Calculated properties

r2SCAN run on KIn3As2Se2 (P-4m2) (remark: without LO-TO splitting) finished: highest Γ-point phonon frequency = 229 1/cm
MACE-MPA-0+D3(BJ) (machine-learned potential) run on Ba₂Y₂Si₂O (I4/mmm) (remark: without LO-TO splitting) finished: highest Γ-point phonon frequency = 371 1/cm
MACE-MPA-0 (machine-learned potential) run on Ta₄Pd₃Au (Pm) (remark: without LO-TO splitting) finished: highest Γ-point phonon frequency = 177 1/cm
PET-OMAD-S (machine-learned potential) run on ordered Zn₀.₂₅Hg₀.₇₅S₀.₂₅Te₀.₇₅ (Pmm2) (remark: without LO-TO splitting) finished: highest Γ-point phonon frequency = 240 1/cm